| compound | space group | case | theory | remark | result |
|---|---|---|---|---|---|
| Sc<sub>4</sub>Ag<sub>2</sub>MgCu | #38 | 1 + 1 superlattice | LDA | doubtful: it includes the strain energy of another functional's geometry | E<sub>form</sub> -0.2 eV/atom |
| CrFePt6 | No. 51 | superlattice period 2 + 2 | PBEsol | - | magnetic moment per atom 0.9 μ_B/atom |